Calculated properties

W diffusion in the Ru bulk / r2SCAN+rVV10 (remark: the same calculation in r2SCAN missed its lab check) / relative energy of substitutional W, referenced to the most stable W state there: 0.00 eV / relative stability of the W_Ru–V_Ru pair (energy above the most stable W state there): 3.00 eV
a-In–Ga–Zn–O with cation ratio In:Ga:Zn = 5:1:6, O atom (bonded to 2 In, 1 Ga and 1 Zn; to 1 In, 1 Ga and 1 Zn without the defect; 2.93 Å from the defect) at interstitial H (charge -1; as a hydroxyl; nearest metals Zn at 2.4 Å, In at 2.4 Å, Zn at 2.4 Å, In at 2.5 Å and Zn at 2.9 Å) / DFT (r2SCAN) (remark: not checked against measurements; a learned potential made the glass; the structure isn't a minimum in HSE06; it may ionize in a larger cell; metals trap two of the electrons, and in HSE06 such forms are almost never as stable as charge +1; without the cell's charged background, about 0.2 eV higher per unit of positive charge; with the core hole its sign may differ) / initial-state O 1s core-level shift (CLS) from the mean O binding energy in the defect-free film: 0.29 eV / ΔEB(O 1s, initial state) with respect to the same site in the defect-free cell: 0.01 eV
gaseous MnCp(CO)2(NCMe)⁻, in loosely held pieces, anion of: (acetonitrile)dicarbonyl(cyclopentadienyl)manganese / ωB97M-V//ωB97X-D3(BJ) / ground-state spin multiplicity (2S + 1): 2
bare (001) surface of monoclinic ZrO₂, etch step ClF3(g) → ClF (near the surface, with no covalent bond to it) + 2 F (each on 2 Zr), with the surface's O-Zr and O-O formed (ClF3 breaking its Cl-F bond), 1.07 nm² surface cell / r2SCAN+rVV10 (remark: not checked against measurements; no saddle was found; the surface is metastable, as it has a lower form) / Ea from the initial state of the path: 0.00 eV